Computed values

Formula; Symmetry; System; Functional; Result
Cu5K3Te4; P-3m1; -; optB86b-vdW; volumetric mass density 4.60 g/cm3
Sc2SnO5; P-1; no spin; r²SCAN; "volumetric mass density 5.00 g/cm3; cohesive energy Ec 6.21 eV/atom"
TiScSbO6; P6322; -; r²SCAN+rVV10; "volumetric mass density 4.94 g/cm3; ΔE vs. competing phases 121 meV/atom; cohesive energy Ec 5.98 eV/atom"
Hf2PdO6; P42/mnm; -; r²SCAN; "volumetric mass density 8.63 g/cm3; ΔE vs. competing phases 84 meV/atom; cohesive energy Ec 6.36 eV/atom"
Cu3YSb3; Pmn21; -; r²SCAN+rVV10; "volumetric mass density 7.65 g/cm3; ΔE vs. competing phases 24 meV/atom; cohesive energy Ec 3.98 eV/atom; density of states at the Fermi level 0.31 per eV per atom"
VAlN2; P63/mmc; -; r²SCAN; "volumetric mass density 5.30 g/cm3; ΔE vs. competing phases 127 meV/atom; cohesive energy Ec 5.83 eV/atom"
RuInO3; P63; -; r²SCAN; "volumetric mass density 7.54 g/cm3; ΔE vs. competing phases 153 meV/atom; cohesive energy Ec 4.75 eV/atom; density of states at the Fermi level 0.09 per eV per atom"
Ba2LuO3(O2); Cm; -; r²SCAN; "volumetric mass density 6.62 g/cm3; ΔE vs. competing phases 109 meV/atom; cohesive energy Ec 5.46 eV/atom"